Computed values

monoclinic ZnMgSe2 (Cm, #8), ordered variant in Pm | PET-OMAD-S (machine-learned potential) | configurational energy (Pmc21 ordering taken as zero) 6.598 meV/atom
orthorhombic Ca2Mg2SiGe (Pmn21, #31) | DFT-r2SCAN | configurational energy (Pmc21 ordering taken as zero) 0.048 meV/atom